Calculated properties

bare Ir(111), band of the bend of IrH bonded to 9 Ir (the lower in wavenumber of 2 such; 3 modes per cell) at the reacting site after the step H2 → H* + H* (H2 dissociates at a bond to H), 1.0 nm² cell by rev-vdW-DF2 (remark: such values missed their lab check in r2SCAN+rVV10; the product may have lower forms) → harmonic freq. (intensity-weighted avg.) 384 cm^-1
GaAs, nitrogen–hydrogen defect pair (N_As–H_i), charge 0, spin 1/2, about C3v symmetry, nucleus: Ga with 4 As at 2.44 to 2.45 Å, 3.9 Å from the atom with the most spin, mean of 3 alike by DD-PBE0 on HSE06 geometries → N↑ − N↓ in the atom's Voronoi cell 0.026 electrons
one excess Ag atom in hydrogenated a-SiCN at 39 at.% H, in charge state +2, E_F = (E_VBM + E_CBM)/2, averaged over the most favourable site per cell by HSE06 on r2SCAN geometries (remark: not checked against measurements; the glass is a bond-switching model; charge or spin leaves the guest in some cells; an electronic state is unsure) → insertion energy relative to an isolated Ag atom 2.12 eV
ZrSiO4 in the amorphous state, one Ar atom, at one cell's bottleneck, in a ring of 3 Zr, 4 Si and 7 O atoms, centred 1.46 Å from the nearest atom of the undisturbed glass, closest contact Ar to O 2.47 Å by r2SCAN on r2SCAN+rVV10 geometries (remark: not checked against measurements; a learned potential made the glass; bonds of the glass change) → bottleneck energy of the easiest permeation path through the glass, relative to the permeant in vacuum 3.23 eV, migration energy E_m (deepest site to the peak of the lowest-barrier path across the glass) 3.10 eV